DFT results

Compound  Symmetry  System  Method  Remark  Surface energy σ [J/m2]
Al₂Ru  No. 225  (1 1 0) surface, 10.2 Å film  DFT (PBEsol)  doubtful: it includes the strain energy of another functional's geometry  1.64
MgSiO₃ (magnesium metasilicate)  No. 12  (1 0 0) surface, 5.2 Å film  DFT (PBEsol)  -  1.08